First-principles data

Q: What does PBEsol on r²SCAN+rVV10 geometries give for a vacuum-separated ZrO2 (-111) slab containing 6 cation layers and constructed from the monoclinic structure (space group P21/c) (bare, doped with 1 Al for Zr and 1 interstitial H per 44 Å² cell, dopants in the outermost cation layer) (remark: not checked against measurements)?
A: The dissolution energy of aluminium from α-alumina and H2O, with monoclinic ZrO2 as by-product is -0.071 eV per Al and the doping-induced change in the vacuum level difference (dopant-side surface minus opposite surface) is -0.22 eV.

Task: estimate the r²SCAN+rVV10 result for a free-standing (-111) film of 6 cation layers cut from monoclinic (P21/c) HfO2 (bare, doped with 1 Al for Hf and 1 F for O per 44 Å² cell, dopants in the second cation layer) (remark: not checked against measurements).
Answer: solution energy (taking up corundum and HF and giving off monoclinic HfO2 and H2O) 0.219 eV per Al and doping-induced change in the vacuum level difference (dopant-side surface minus opposite surface) 0.04 eV